Calculated properties

At the r2SCAN molecular dynamics level, the recoil ejection of MoF from the surface of initially clean Mo(100) with 7.6 F atoms added per nm² (kick along the outward normal to the group MoF as a whole with ligands that it shared with its neighbours, which has 9 Mo-Mo, 1 Mo-F and 1 F-Mo bonds to the surface and whose Mo lies 1.52 Å below the highest atom, 0.79 nm² cell at 0 K, one trajectory after a recoil of 8.575 eV) shows a local moment μ(MoF) (within atomic spheres, t = 15.12 fs) of 1.57 μB, a local moment μ(MoF) (within atomic spheres, t = 32.21 fs) of 2.79 μB, a local moment μ(MoF) (within atomic spheres, t = 51.55 fs) of 3.34 μB, a local moment μ(MoF) (within atomic spheres, t = 74.42 fs) of 3.70 μB, a local moment μ(MoF) (within atomic spheres, t = 100.57 fs) of 3.76 μB and a local moment μ(MoF) (within atomic spheres, t = 129.99 fs) of 3.90 μB.